{"compound": "AgGaS₂(110)/Si(110) stack", "method": "r2SCAN+rVV10 with dielectric-dependent hybrid r2SCAN band edges", "remark": "this method missed its lab check", "valence band offset of AgGaS₂ with respect to Si [eV]": -1.37, "conduction band offset of AgGaS₂ with respect to Si [eV]": 0.17}
{"compound": "film of InGaO₃(0001) on La₄Ti₃O₁₂(0001)", "method": "r2SCAN+rVV10", "ideal work of separation (W_sep) [J/m2]": 0.44, "shortest interatomic distance across the interface [Å]": 2.68, "interfacial dipole [eV]": 0.65}
{"compound": "AgNb₀.₇₅Ta₀.₂₅O₃/YScO₃, strained to SrTiO₃ (001)", "method": "a dielectric-dependent hybrid with spin–orbit coupling", "valence band offset of AgNb0.75Ta0.25O3 with respect to YScO3 [eV]": 0.933, "theoretical band gap Eg of AgNb0.75Ta0.25O3 [eV]": 2.380, "theoretical band gap Eg of YScO₃ [eV]": 6.835}
{"compound": "Si in place of Ga at the interface of Au(001) on GaAs(001)", "system": "1.56×10¹⁴ per cm²", "method": "HSE06", "remark": "the reference site may not be converged; a lone dopant may differ; an idealized interface; the same calculation in r2SCAN failed its lab check on Si and Ge", "interfacial segregation energy relative to bulk GaAs [eV]": -1.12}
{"compound": "Ga(010) on TaN-ended TaN(0001) (ε-TaN structure)", "method": "r2SCAN+rVV10", "separation work [J/m2]": 1.83, "work of adhesion (lesser of the work of separation and twice the metal surface energy) [J/m2]": 1.83, "contact angle [°]": 67, "interfacial distance [Å]": 1.90}
{"compound": "Fm-3m Yb(110) on Pm-3m Sr3BiN(110)", "method": "r2SCAN+rVV10", "remark": "this method failed a lab check: work of separation", "ideal work of separation (W_sep) [J/m2]": 0.74}
{"compound": "film of MoSe₂(0001) on LaGaO₃(110)", "method": "r2SCAN+rVV10", "ideal work of separation (W_sep) [J/m2]": 0.38, "shortest interatomic distance across the interface [Å]": 3.16, "interfacial dipole [eV]": 0.04}
{"compound": "film of Cr₂AlC(0001) on BaMg₂P₂(0001)", "method": "r2SCAN+rVV10", "shortest interatomic distance across the interface [Å]": 2.46, "interfacial dipole [eV]": 2.08}
{"compound": "film of MnPt(110) on Cr₅B₃(001)", "method": "r2SCAN+rVV10", "ideal work of separation (W_sep) [J/m2]": 5.60, "shortest interatomic distance across the interface [Å]": 2.47, "ΔΦ (MnPt relative to Cr₅B₃) [eV]": 0.24}
{"compound": "a-TiO₂–monolayer MoS₂ interface", "method": "dielectric-dependent PBE0", "remark": "a learned potential made the glass; this method failed its lab check", "theoretical Eg (insulator) [eV]": 4.661}
{"compound": "a-Sc₂Ti₂O₇–GaN interface", "method": "r2SCAN with hybrid band edges", "remark": "a learned potential made the glass; this method failed a lab check: barrier for electrons", "conduction band offset of Sc₂Ti₂O₇ with respect to GaN [eV]": 0.964}
{"compound": "film of Cu₃Al(100) on W₂C(010)", "method": "r2SCAN+rVV10", "ideal work of separation (W_sep) [J/m2]": 4.12, "shortest interatomic distance across the interface [Å]": 2.00, "ΔΦ (Cu₃Al relative to W₂C) [eV]": 0.17}
{"compound": "NiSi(101)/Si(111) interface with interstitial O", "system": "impurity sheet density 1.95×10¹⁴ cm⁻²", "method": "HSE06", "remark": "another sort of site lies lower; an idealized interface; the same calculation in r2SCAN failed its lab check", "ΔE (interstitial in Si bulk minus main interface site) [eV]": 0.58, "E(interstitial at interface) − E(main interface site) [eV]": 0.00, "ΔE vs. main interface site (Si site, NiSi atomic layer 1) [eV]": -0.04, "energy change on moving from the main interface site to an interstitial site in the interior of NiSi [eV]": 3.15}
{"compound": "Au(111) on AlF3(11−20) (rhombohedral trifluoride structure)", "method": "r2SCAN+rVV10", "interfacial distance [Å]": 2.91}
{"compound": "crystalline HfMoN₂ on top of a-ZrO₂, with 4.5 interfacial O atoms per nm²", "method": "r2SCAN with HSE06 band edges", "remark": "a learned potential made the glass; doubtful", "EF − Ev at the interface [eV]": 3.246}
{"compound": "Ti₂O₃(0001)/Pr₂O₂S(0001) interface", "method": "r2SCAN+rVV10 with HSE06 band edges", "remark": "this method failed a lab check: a barrier's change between two metals on one substrate; 4f levels left out", "Ec − EF at the interface [eV]": 0.85, "EF − Ev at the interface [eV]": 3.02}